DFT results

| compound | symmetry | case | method | remark | heat of formation [eV/atom] |
|---|---|---|---|---|---|
| orthorhombic Mo1 Nb1 Se4 | Pmmn, No. 59 | free-standing 2D crystal, layer count 1 | DFT (LDA) | doubtful: it includes the strain energy of another functional's geometry | -0.71 |